{"formula": "ordered VW0.5Mo0.5", "sg": "#225", "case": "pressurized to 6 GPa", "xc": "HSEsol", "atomic volume [A^3/atom]": 13.6}
{"formula": "In3Rh2", "sg": "#164", "case": "under uniaxial strain of -1.6% in the [0001] direction", "xc": "PBEsol", "DOS near EF (about ±0.2 eV) [states/eV per atom]": 0.652, "energy relative to the unstrained structure [meV atom⁻¹]": 3.198, "uniaxial stress (+ tensile, − compressive) [GPa]": -3.542}
{"formula": "MgY5", "sg": "#187", "xc": "MS1", "calculated band gap Eg [eV]": 0.00}
{"formula": "K2TeO4 (potassium tellurate(VI))", "sg": "#139", "xc": "PBEsol", "θD^el [K]": 419.7}
{"formula": "GePt2", "sg": "#139", "xc": "rev-vdW-DF2", "DOS near EF (about ±0.2 eV) [states/eV per atom]": 0.280, "mean carrier speed at the Fermi energy [10⁵ m/s]": 10.12}
{"formula": "VCo3Al2", "sg": "P4/mmm", "case": "+2.4% uniaxial strain along [001], other dimensions held", "xc": "HSE06", "remark": "doubtful: the run may have ended in a false, metastable or unconverged electronic or spin state", "frequency of the lowest Γ-point optical mode (negative values denote imaginary frequencies) [1/cm]": -325.4}
{"formula": "BaSr2Te3", "sg": "P-3m1", "xc": "r2SCAN-L", "formation enthalpy [eV per atom]": -1.98}
{"formula": "SnGeSe4", "sg": "C2/m", "xc": "LDA", "remark": "without LO-TO splitting", "highest Γ-point phonon frequency [1/cm]": 260}